BLYP gives Br substituting for Se in Ge4SeTe3 (Cm) (1 in 4) (remark: doubtful: it includes the strain energy of another functional's geometry) a ΔE_sub of 0.49 eV.

rVV10 gives P_O (site 2 of 4) in BiIO4 (Pca21, orthorhombic) (1 of 16 replaced) a ΔE_sub of 4.40 eV.

r²SCAN gives Ni_Pt in AuCa2Pt (Amm2, orthorhombic) (1 of 6 replaced) a ΔE_sub of 1.95 eV.

HSE06 predicts that Bi substituting for Mn in CaMnC2O6 (R-3) (1 in 4) (remark: doubtful: it includes the strain energy of another functional's geometry) has a ΔE_sub of 5.01 eV.

MACE-MPA-0 (machine-learned potential) gives Na_Li in Cd2GaLiSe4 (I-4, tetragonal) (1 of 4 replaced) a ΔE_sub of 0.45 eV.

LDA gives Sb substituting for Se in Mg3CdSe4 (P-43m) (1 in 16) (remark: doubtful: it includes the strain energy of another functional's geometry) a ΔE_sub of 3.14 eV.

LDA gives As_S (site 4 of 4) in AgS2 (Cc, monoclinic) (1 of 24 replaced) (remark: doubtful: it includes the strain energy of another functional's geometry) a ΔE_sub of 1.18 eV.

OFR2 predicts that Pd_Li in Li2Se3Sn2 (P-1, triclinic) (1 of 10 replaced) (remark: doubtful: it includes the strain energy of another functional's geometry) has a ΔE_sub of 2.27 eV.

PBEsol predicts that Si_Al (next to 6 Al, 2 Cu and 6 Ru) in Al6CuRu5 (C2/m, monoclinic) (1 of 12 replaced) has a ΔE_sub of -0.57 eV.

PBEsol predicts that In substituting for Ge (next to 1 Ge, 3 Rh and 5 Y) in Y3RhGe3 (P-1) (1 in 12) has a ΔE_sub of 1.17 eV.

PBEsol predicts that Ni_Fe in Fe2PSiY (I4mm, tetragonal) (1 of 10 replaced) has a ΔE_sub of -0.14 eV.

rev-vdW-DF2 gives Br_Se in Hf2S4Se2Ti (P-3m1, trigonal) (1 of 8 replaced) a ΔE_sub of -0.41 eV.

PBEsol gives Se_Sn in rock-salt SnTe (Fm-3m, cubic) (1 of 16 replaced) a ΔE_sub of 1.44 eV.

r²SCAN predicts that Ge_Al (site 5 of 6) in Al3N2P (Cm, monoclinic) (1 of 36 replaced) (remark: doubtful) has a ΔE_sub of 3.13 eV.

PBEsol gives Ge_Ga in BGaO4Pb (Pnma, orthorhombic) (1 of 4 replaced) a ΔE_sub of 1.86 eV.

BEEF-vdW predicts that a vanadium substitutional on Ge in Ge3Hf5 (P63/mcm, hexagonal) (1 of 12 replaced) (remark: doubtful: it includes the strain energy of another functional's geometry) has a ΔE_sub of 2.25 eV.